{"formula": "Co1 Pt7", "sg": "I4/mmm", "case": "biaxially strained by +1.6% in the (001) plane, cell otherwise fixed", "xc": "PBEsol", "magnetic moment [μB per atom]": 0.5}
{"formula": "SiCl4", "sg": "I-43m", "case": "at 0.5 GPa", "xc": "r²SCAN+D4", "V/N [Å³/atom]": 31}
{"formula": "Bi2 La1 Ni1", "sg": "P4/nmm", "xc": "rMS-RPBEl", "heat of formation [eV/atom]": -0.6}
{"formula": "Li2 Pd1 Sr1", "sg": "Cmcm", "xc": "PBEsol", "V/N [Å³/atom]": 23}
{"formula": "A15 V3Ge", "sg": "Pm-3n", "case": "+1.12% shear strain between [001] and [110]", "xc": "r2SCAN", "average distance from each atom to its closest neighbor [angstrom]": 2.438, "minimum first-shell distance around Ge [angstrom]": 2.647, "maximum first-shell Ge–neighbour separation r_max [angstrom]": 2.649}
{"formula": "Fe2 In2 Sb1 Te3", "sg": "Imm2", "xc": "HSE06", "D(E) averaged from about 0.2 eV below to about 0.2 eV above EF [states/eV per atom]": 0.225, "spin polarization near the Fermi level [%]": 19.52, "maximum local spin moment [μB]": 3.450}
{"formula": "Cr3NbHf2N6", "sg": "P3m1", "xc": "LDA", "magnetic moment [μB per atom]": 0.5}
{"formula": "I5 In4 Na1", "sg": "R-3m", "xc": "PET-OMat-S (machine-learned potential)", "modulus of rigidity (Hill average) [GPa]": 5.76, "Hill Young's modulus EH [GPa]": 15.19, "stiffness matrix element C11 [GPa]": 19.67, "stiffness matrix element C12 [GPa]": 8.49, "stiffness matrix element C13 [GPa]": 12.26, "stiffness matrix element C33 [GPa]": 20.93}
{"formula": "Hf2Si (dihafnium silicide)", "sg": "I4/mcm", "xc": "r2SCAN", "bulk modulus B [GPa]": 147}
{"formula": "Cu4 Rh5", "sg": "I4/mmm", "xc": "PBEsol", "V/N [Å³/atom]": 13}
{"formula": "Fe3 Mn1 Ni3 Pt1", "sg": "Imm2", "case": "+0.5% equibiaxial strain in (001)", "xc": "vdW-DF2", "magnetic moment [μB per atom]": 1.6}
{"formula": "Mo1 O2 Si1", "sg": "P3m1", "case": "at 1 GPa", "xc": "r²SCAN+rVV10", "lattice parameter along the a axis [angstrom]": 2.735, "cell length c [angstrom]": 7.008, "calculated density [g/cm^3]": 5.708, "average distance from each atom to its closest neighbor [angstrom]": 1.887, "minimum first-shell distance around Si [angstrom]": 1.719, "maximum first-shell Si–neighbour separation r_max [angstrom]": 1.719}
{"formula": "C5 Ta1 Zr4", "sg": "I4/m", "xc": "PBEsol", "remark": "without LO-TO splitting", "top zone-centre optical mode [cm⁻¹]": 620}
{"formula": "Mg2 Y3", "sg": "P4/mmm", "case": "at 3 GPa", "xc": "PBEsol", "D(E) averaged from about 0.2 eV below to about 0.2 eV above EF [states/eV per atom]": 1.216}
{"formula": "B1 Ga2 In1 Sb4", "sg": "P-4m2", "xc": "r2SCAN", "heat of formation [eV/atom]": 0.0}
{"formula": "Br1 I5 Ti2", "sg": "Amm2", "case": "+2% equibiaxial strain in (001)", "xc": "rev-vdW-DF2", "V/N [Å³/atom]": 35}
{"formula": "Ag1 V3", "sg": "Pm-3m", "xc": "LDA", "D(E) averaged from about 0.2 eV below to about 0.2 eV above EF [states/eV per atom]": 1.599, "mean magnitude of the group velocity on the Fermi surface [10⁵ m/s]": 2.542}
{"formula": "Ir3Ag2Cu2", "sg": "I4mm", "xc": "vdW-DF3-opt2", "remark": "doubtful: it includes the strain energy of another functional's geometry", "heat of formation [eV/atom]": 0.2}
{"formula": "Au1 Hg1 Sc1", "sg": "P63/mmc", "xc": "HSE06", "theoretical band-gap energy [eV]": 0.0}
{"formula": "Ag2 Cu3 Pd1 Sn6", "sg": "P3m1", "case": "+2% uniaxial strain parallel to [0001]", "xc": "PBEsol", "D(E) averaged from about 0.4 eV below to about 0.4 eV above EF [states/eV per atom]": 0.362, "strain-induced change in total energy [meV/atom]": 2.569, "uniaxial tensile stress (negative in compression) [GPa]": 2.144}
{"formula": "Ag3 Al2 In1 Se6", "sg": "I212121", "xc": "HSEsol", "remark": "doubtful: it includes the strain energy of another functional's geometry", "total energy with respect to the I-4-ordered phase [meV/atom]": 0.692}
{"formula": "tetragonal CaTiO3", "sg": "I4/mcm", "case": "+1.5% uniaxial strain along [110]", "xc": "r2SCAN", "remark": "doubtful", "CBM effective mass [m_0]": 0.83}
{"formula": "Fe1 Ge3 Ir4 La2", "sg": "P-4m2", "xc": "r2SCAN", "remark": "not the ground state", "stiffness matrix element C13 [GPa]": 126.9, "stiffness matrix element C33 [GPa]": 228.4, "stiffness matrix element C44 [GPa]": 61.80, "maximum local spin moment [μB]": 3.043, "VRH Poisson's ratio": 0.341, "speed of sound (longitudinal, polycrystalline) [km s⁻¹]": 4.462}
{"formula": "Ga2 Hf2 O7", "sg": "C2/m", "xc": "MACE-MPA-0 (machine-learned potential)", "lowest ω_opt(Γ) (< 0 if imaginary) [cm⁻¹]": -77.24}